DFT results

We ran HSE06 on a neutral yttrium-on-palladium antisite (13-fold site) in CaYPd8B2 [P-31m] (36-atom cell, μi = μi(pure element)) (remark: doubtful: it includes the strain energy of another functional's geometry) and found that its defect formation energy is 1.0 eV.
When the neutral silver vacancy in RbAg3Te2 [P-3m1] (36-atom cell, μi = μi(pure element)) is calculated with r2SCAN+rVV10 (remark: doubtful: it includes the strain energy of another functional's geometry), the defect formation energy is 1.1 eV.
We ran r2SCAN+rVV10 on the neutral boron interstitial in Ta2WSe4Te2 [P3m1] (36-atom cell, μi = μi(pure element)) (remark: doubtful: the cells may differ in a second way, such as a distortion that only some of them made, so their differences needn't come from the stated change) and found that its defect formation energy is 1.0 eV.
We ran r2SCAN on the neutral antimony vacancy (site 1 of 3) in Sb3AsTe3 [C2/m] (42-atom cell, μi = μi(pure element)) (remark: doubtful: it includes the strain energy of another functional's geometry) and found that its defect formation energy is 1.3 eV.
We ran OFR2 on a neutral Co-on-Ir antisite (next to 8 Ir and 5 Si) in Ir3CoSi2 [Pmc21] (24-atom cell, from the pure elements) (remark: doubtful: it includes the strain energy of another functional's geometry) and found that its defect formation energy is 0.1 eV.
When a neutral Sc vacancy (next to 1 Bi, 2 Ge and 3 Te) in Sc8Ge3BiTe4 [R-3m] (32-atom cell, from the pure elements) is calculated with r2SCAN, the defect formation energy is 3.2 eV.
We ran AM05 on the neutral silicon vacancy (site 4 of 6) in Si8C7Ge [Pmm2] (32-atom cell, μi = μi(pure element)) (remark: doubtful: it includes the strain energy of another functional's geometry) and found that its defect formation energy is 6.2 eV.
We ran HSE06 on a neutral Sn vacancy (7-fold site) in Rh3Sn7 [Im-3m] (40-atom cell, Sn-rich) (remark: doubtful: it includes the strain energy of another functional's geometry) and found that its defect formation energy is 0.6 eV.
When a neutral silicon interstitial in cubic barium silicide (24-atom simulation cell, Si-rich chemical potentials) is calculated with r2SCAN, the defect formation energy is 2.5 eV.
We ran HSE06 on the neutral barium vacancy (13-fold site) in Ba4Ni [Fdd2] (30-atom simulation cell, Ni-rich chemical potentials) (remark: doubtful: it includes the strain energy of another functional's geometry) and found that its defect formation energy is 1.2 eV.
When the neutral titanium vacancy (8-fold site) in Ti5P3 [P6_3/mcm] (32-atom simulation cell, P-rich chemical potentials) is calculated with r2SCAN+D3(BJ)-ATM, the defect formation energy is -0.3 eV.
We ran HSE06 on a neutral gold-on-zirconium antisite (11-fold site) in Zr6AuBi2 [P31m] (27-atom cell, μi = μi(pure element)) (remark: doubtful: it includes the strain energy of another functional's geometry) and found that its defect formation energy is 1.6 eV.
We ran PBEsol on the neutral ruthenium vacancy in Ta3WRu2 [P4/mmm] (24-atom cell, μi = μi(pure element)) and found that its defect formation energy is 2.2 eV.
We ran r2SCAN+rVV10 on the neutral aluminum vacancy (next to 6 Al, 4 Ni and 4 Pt) in RuPtNi2Al4 [P4mm] (32-atom cell, μi = μi(pure element)) and found that its defect formation energy is 2.0 eV.
We ran PBEsol on a neutral Cu-on-Ag antisite in AuAgCuIn [P3m1] (36-atom cell, from the pure elements) and found that its defect formation energy is 0.3 eV.
We ran r2SCAN+rVV10 on the neutral cobalt vacancy (site 4 of 4) in TiTaCo4Pt2 [Pmm2] (32-atom cell, μi = μi(pure element)) (remark: doubtful) and found that its defect formation energy is 1.6 eV.